First-principles data

Formula  Symmetry  Method  Result
triclinic ordered NiPSe1.5S1.5  P1, no. 1  r2SCAN+rVV10  Se a-axis RMS displacement at 298 K 0.091 angstrom; root-mean-square displacement of selenium atoms along b at 298 K 0.088 angstrom; 298 K rms displacement ⟨u_c²⟩^(1/2) of selenium atoms 0.110 angstrom; S a-axis RMS displacement at 298 K 0.085 angstrom; root-mean-square displacement of sulfur atoms along b at 298 K 0.088 angstrom; 298 K rms displacement ⟨u_c²⟩^(1/2) of sulfur atoms 0.109 angstrom
tetragonal K2SrP4O12  I-4, no. 82  r²SCAN  298 K rms displacement ⟨u_c²⟩^(1/2) of oxygen atoms 0.111 angstrom; √⟨u_⊥c²⟩ of O at 298 K 0.113 angstrom
orthorhombic AlSbO4  Cmmm, no. 65  r²SCAN  O a-axis RMS displacement at 298 K 0.068 angstrom; root-mean-square displacement of oxygen atoms along b at 298 K 0.067 angstrom; 298 K rms displacement ⟨u_c²⟩^(1/2) of oxygen atoms 0.058 angstrom
triclinic Cr(N2H5)2(SO4)2  P-1, no. 2  r2SCAN+rVV10  Cr a-axis RMS displacement at 298 K 0.107 angstrom; root-mean-square displacement of chromium atoms along b at 298 K 0.107 angstrom; 298 K rms displacement ⟨u_c²⟩^(1/2) of chromium atoms 0.105 angstrom; N a-axis RMS displacement at 298 K 0.111 angstrom; root-mean-square displacement of nitrogen atoms along b at 298 K 0.118 angstrom; 298 K rms displacement ⟨u_c²⟩^(1/2) of nitrogen atoms 0.116 angstrom
orthorhombic lanthanum silver oxide (LaAgO3)  Pbcm, no. 57  r²SCAN  Ag a-axis RMS displacement at 298 K 0.083 angstrom; root-mean-square displacement of silver atoms along b at 298 K 0.069 angstrom; 298 K rms displacement ⟨u_c²⟩^(1/2) of silver atoms 0.061 angstrom; La a-axis RMS displacement at 298 K 0.070 angstrom; root-mean-square displacement of lanthanum atoms along b at 298 K 0.076 angstrom; 298 K rms displacement ⟨u_c²⟩^(1/2) of lanthanum atoms 0.068 angstrom
monoclinic rubidium lead plutonium selenide (Rb2PbPuSe4)  P2/m, no. 10  r2SCAN+rVV10  Pu a-axis RMS displacement at 298 K 0.091 angstrom; root-mean-square displacement of plutonium atoms along b at 298 K 0.085 angstrom; 298 K rms displacement ⟨u_c²⟩^(1/2) of plutonium atoms 0.098 angstrom; Se a-axis RMS displacement at 298 K 0.111 angstrom; root-mean-square displacement of selenium atoms along b at 298 K 0.108 angstrom; 298 K rms displacement ⟨u_c²⟩^(1/2) of selenium atoms 0.109 angstrom
tetragonal silver magnesium tin sulfide (Ag2MgSnS4)  P-42m, no. 111  r²SCAN  298 K rms displacement ⟨u_c²⟩^(1/2) of sulfur atoms 0.123 angstrom; √⟨u_⊥c²⟩ of S at 298 K 0.133 angstrom
triclinic ordered GeSe0.875S0.125  P-1, no. 2  r2SCAN+rVV10  S a-axis RMS displacement at 298 K 0.110 angstrom; root-mean-square displacement of sulfur atoms along b at 298 K 0.110 angstrom; 298 K rms displacement ⟨u_c²⟩^(1/2) of sulfur atoms 0.121 angstrom
tetragonal BaMnPF  P4/nmm, no. 129  r²SCAN  298 K rms displacement ⟨u_c²⟩^(1/2) of fluorine atoms 0.112 angstrom; √⟨u_⊥c²⟩ of F at 298 K 0.105 angstrom
monoclinic Na3SbO4  P2/c, no. 13  r²SCAN  O a-axis RMS displacement at 298 K 0.080 angstrom; root-mean-square displacement of oxygen atoms along b at 298 K 0.079 angstrom; 298 K rms displacement ⟨u_c²⟩^(1/2) of oxygen atoms 0.079 angstrom
orthorhombic ordered Rb0.5Na0.5NH2  Pnma, no. 62  r2SCAN+rVV10  Rb a-axis RMS displacement at 298 K 0.155 angstrom; root-mean-square displacement of rubidium atoms along b at 298 K 0.153 angstrom; 298 K rms displacement ⟨u_c²⟩^(1/2) of rubidium atoms 0.168 angstrom; Na a-axis RMS displacement at 298 K 0.150 angstrom; root-mean-square displacement of sodium atoms along b at 298 K 0.147 angstrom; 298 K rms displacement ⟨u_c²⟩^(1/2) of sodium atoms 0.136 angstrom
MnTaMoO6  P42nm  r2SCAN+U  298 K rms displacement ⟨u_c²⟩^(1/2) of oxygen atoms 0.074 angstrom; √⟨u_⊥c²⟩ of O at 298 K 0.079 angstrom
tetragonal barium calcium titanium hydride (BaCa2Ti2H14)  I4/mmm, no. 139  r²SCAN  298 K rms displacement ⟨u_c²⟩^(1/2) of hydrogen atoms 0.146 angstrom; √⟨u_⊥c²⟩ of H at 298 K 0.150 angstrom
tetragonal manganese indium aluminum telluride (MnInAlTe4)  I-4, no. 82  r2SCAN+rVV10  298 K rms displacement ⟨u_c²⟩^(1/2) of tellurium atoms 0.123 angstrom; √⟨u_⊥c²⟩ of Te at 298 K 0.125 angstrom
monoclinic gallium iodide (GaI3)  P21/c, no. 14  r2SCAN+rVV10  Ga a-axis RMS displacement at 298 K 0.158 angstrom; root-mean-square displacement of gallium atoms along b at 298 K 0.175 angstrom; 298 K rms displacement ⟨u_c²⟩^(1/2) of gallium atoms 0.169 angstrom; I a-axis RMS displacement at 298 K 0.184 angstrom; root-mean-square displacement of iodine atoms along b at 298 K 0.190 angstrom; 298 K rms displacement ⟨u_c²⟩^(1/2) of iodine atoms 0.184 angstrom
tetragonal Cu2MnSiS4  I-42m, no. 121  r²SCAN  298 K rms displacement ⟨u_c²⟩^(1/2) of sulfur atoms 0.094 angstrom; √⟨u_⊥c²⟩ of S at 298 K 0.094 angstrom